Calculated properties

formula; space group; case; functional; remark; surface energy [J/m²]
AgCoF4; Cmmm; (010) surface, 10.9 Å film; DFT (r2SCAN); not the ground state; 0.23
LaNi2SnP; P4/nmm; (100) surface, 4.3 Å film; DFT-PBEsol; -; 1.14